DFT results

| formula | space group | method | Co 3d orbital occupancy per atom | Co 3d-band center vs. VBM (occupied states) [eV] | Al 3p orbital occupancy per atom | Se 4p orbital occupancy per atom | Se 4p-band center vs. VBM (occupied states) [eV] |
|---|---|---|---|---|---|---|---|
| Al₂CoSe₄ | R3̄m, No. 166 | r2SCAN+rVV10 | 7.4 | -2.69 | 1.6 | 4.7 | -3.77 |